Calculated properties

Task: estimate the HSE06 with spin–orbit coupling result for triclinic Tl$_{3}$SbS$_{4}$ [No. 2].
Answer: thermopower S (undoped, T = 900 K) -430 μV/K

Q: What does HSE06 hybrid DFT give for orthorhombic ruthenium germanide (Ru$_{2}$Ge$_{3}$) [No. 60]?
A: The intrinsic a-axis thermopower at 600 K is 579 μV/K, the intrinsic a-axis thermopower at 900 K is 386 μV/K, the Seebeck tensor component S$_{bb}$ at 600 K without doping is 740 μV/K, the Seebeck tensor component S$_{bb}$ at 900 K without doping is 499 μV/K, the undoped c-axis Seebeck coefficient at 600 K is 203 μV/K and the undoped c-axis Seebeck coefficient at 900 K is 125 μV/K.